{"formula": "Pt1 S1 Se1", "case": "atomically thin sheet, +0.8% biaxial strain in its plane", "xc": "rev-vdW-DF2", "remark": "doubtful", "electron affinity [eV]": 4.3}
{"formula": "4H-Ge", "sg": "P63/mmc", "case": "+1.2% biaxial strain in the (0001) plane", "xc": "Tersoff (force field)", "strain energy Es [meV atom⁻¹]": 3.664, "⟨σ∥⟩ (tension positive) [GPa]": 2.117}